{"formula": "(001)-oriented tetragonal Ti2Rb2As2H surface", "sg": "I4/mmm", "xc": "r2SCAN+rVV10", "work function [eV]": 2.2}